Calculated properties

IrRu [I41/amd] | LAK | V/N: 14 Å³ per atom
Li6NO5I [F-43m] | DFT-LDA | V/N: 10 Å³ per atom
Sr6In2GaSi3 [C2] | MACE-MPA-0 (machine-learned potential) | V/N: 31 Å³ per atom
CuSbTe [C2/c] | r2SCAN meta-GGA (remark: doubtful: two programs disagree under PBEsol) | V/N: 26 Å³ per atom